DFT results

compound & symmetry & system & functional & remark & result \\
\hline
Ruddlesden-Popper Sr5Ti4O13 with 1 K for Sr and 1 Ta for Ti in 2 formula units & - & lowest arrangement found, stress-free, space group C2, the ideal Ruddlesden-Popper cell's axes a ≤ b & PBEsol on r2SCAN+rVV10 geometries & not checked against measurements & average Born effective charge of O along the a axis -3.08 e; mean Born charge of oxygen in the b direction -3.08 e; average Born effective charge of O along the c axis -2.78 e \\
beta-Ga2O3 & C2/m & Be on Ga's site next to a vacancy of O, charge -1, at a 6-fold site of Ga and a 3-fold site of O, C1 but nearly Cs symmetry, local vibrational mode: the 2nd highest of 2 & r²SCAN & its lab check passed, but had no case like this & harmonic vibrational frequency 866 cm-1 \\
SiMe3(NMe2) adsorbed on fluorinated α-Al2O3(1-102), with 8.2 terminal F and 8.2 bridging F per nm² & - & undissociated, 0.82 molecules/nm² & r2SCAN+rVV10 & the surface is metastable, as it has a lower form; a bond of the surface opens & adsorption-induced deformation energy of the surface 2.47 eV; adsorbate contribution to the deformation energy 0.44 eV; ΔE$_{int}$ of the deformed adsorbate and slab -5.18 eV; dispersion component of the adsorption energy from the nonlocal correlation functional -0.40 eV \\
reactant complex of the gas-phase ligand exchange Ti(N(CH3)2)4 + SiH2Cl2 → TiH(N(CH3)2)3 + SiHCl2N(CH3)2 & - & spin-zero state & PW6B95-D3(BJ)//ωB97X-D3(BJ) & not checked against measurements & relative enthalpy ΔH at 298 K (isolated reactants taken as zero) -68.1 kJ mol⁻¹ \\